First-principles data

Q: What does DFT (r2SCAN) give for Hf4PdC3 in P6_3/mmc (temperature: 500) (remark: without scattering by electrons; metallic, and in good metals electrons carry most of the heat; the lattice part leaves out scattering by electrons, so may be too high)?
A: The r2SCAN-BTE phonon thermal conductivity at 500 K, maximised over all directions is 5.37 W/m·K, the direction-averaged phonon thermal conductivity of the isotopically pure crystal at 500 K from the Boltzmann transport equation with r2SCAN is 4.35 W/m·K, the phononic thermal conductivity κ_ph parallel to the crystallographic a axis at 500 K from the BTE at the r2SCAN level is 5.37 W/m·K, the r2SCAN lattice thermal conductivity κ_L in the b direction at 500 K from the phonon Boltzmann equation is 5.37 W/m·K and the r2SCAN BTE lattice thermal conductivity along c at 500 K is 2.07 W/m·K.